Calculated properties

compound; case; method; remark; result
thermal ALD of TiSi2 on Si-terminated C49-TiSi2(021) (axes a < c < b) from Ti(CH3CH(CH3)O)4, then SiH2I2; doses: 10 Pa for 2 s then 100 Pa for 10 s, with 5 s purges; a mean-field microkinetic model on rev-vdW-DF2 (worse than guessing on published processes); "this model missed its lab check; growth from the precursor alone may be false; the model has no sink for the precursor's carbon, so any that stays limits growth; some by-products' volatility is assumed; no growth of TiSi2, with solid C favoured; that may be false, as this functional puts deposition too far uphill"; "net Si GPC at 100 °C 0.00 atoms/nm²; net Ti GPC at 100 °C 0.00 atoms/nm²; net Si GPC at 200 °C 0.00 atoms/nm²; net Ti GPC at 200 °C 0.00 atoms/nm²"
thermal ALD, film: Ti5Si3, starting surface: Ti5Si3(0001), mixed Si/Ti termination, pulse sequence: TiCl4, SiH2Cl2; doses: 10 Pa for 2 s then 100 Pa for 10 s, with 5 s purges; a mean-field microkinetic model on r2SCAN+rVV10//rev-vdW-DF2 (worse than guessing on published processes); "this model missed its lab check; some by-products' volatility is assumed; no growth of Ti5Si3, with solid TiCl3 favoured; that may be false, as this functional puts deposition too far uphill"; "net Si GPC at 100 °C 0.00 atoms/nm²; net Ti GPC at 100 °C 0.00 atoms/nm²; net Si GPC at 200 °C -0.081 atoms/nm²; net Ti GPC at 200 °C -0.14 atoms/nm²"
thermal ALD of ZrSi2 on Si-terminated ZrSi2(021) (axes c < a < b) from ZrF4, then SiCl4, then H2; doses: 10 Pa for 2 s then 100 Pa for 10 s then 100 Pa for 10 s, with 5 s purges; a mean-field microkinetic model on RPBE//rev-vdW-DF2 (worse than guessing on published processes); "this model missed its lab check; some by-products' volatility is assumed; no growth of ZrSi2; that may be false, as this functional puts deposition too far uphill"; "net Si GPC at 400 °C 0.0080 atoms/nm²; net Zr GPC at 400 °C 0.0081 atoms/nm²"